Simulation summary

[HSE06] tetragonal Ni₂CuGa (P4/mmm, #123), strained +4.5% in shear between [110] and [001] (remark: doubtful): Fermi velocity averaged over the Fermi surface = 5.618 10⁵ m/s
[HSE06] tetragonal AgAuSn₂ (P4/mmm, #123), with the lattice vectors of AgInSn₂ (remark: doubtful): Fermi velocity averaged over the Fermi surface = 8.978 10⁵ m/s
[PBEsol] rhombohedral La₂GaSe (R3̄m, #166) (remark: doubtful): Fermi velocity averaged over the Fermi surface = 3.709 10⁵ m/s
[PBEsol] Al2RuPd (Fm-3m), on the lattice of Hf2RuPd (remark: doubtful): Fermi velocity averaged over the Fermi surface = 4.264 10⁵ m/s
[rev-vdW-DF2] rhombohedral BaSrPdSi (R3m, #160) (remark: doubtful): Fermi velocity averaged over the Fermi surface = 2.686 10⁵ m/s
[r2SCAN] trigonal La₂Cu (P3̄m1, #164) (remark: doubtful): Fermi velocity averaged over the Fermi surface = 3.426 10⁵ m/s, Drude ħω_p (rms average over x, y and z) = 3.877 eV, intraband plasma energy for polarisation parallel to the basal plane = 3.652 eV, direction-averaged ρλ = 15.04 10⁻¹⁶ Ω m², (ρλ)_ab = 16.63 10⁻¹⁶ Ω m²
[PBEsol] YLaAgCu (F-43m) (remark: doubtful): Fermi velocity averaged over the Fermi surface = 3.350 10⁵ m/s
[r2SCAN] AgInTe2 (R-3m): Fermi velocity averaged over the Fermi surface = 5.861 10⁵ m/s